DFT results

Li/1H-WS2 monolayer with one upper-face S monovacancy (one Li atom, no substrate), where it lands from above / r2SCAN+rVV10 / minimum Li–S separation: 2.69 Å